With r2SCAN + T-matrix and Boltzmann transport, we obtain for tungsten at the gallium position (W_Ga) in alpha-Ga2O3 (#167) (q = +3, defect density 1×10²⁰ cm⁻³, without phonon-carrier scattering, orientational average) (remark: this method missed its lab check on dopants that give free carriers; the defect's scattering is probably a little low) a lattice thermal conductivity at 300 K (with only the defect's force-constant change) of 13.7 W/(m K).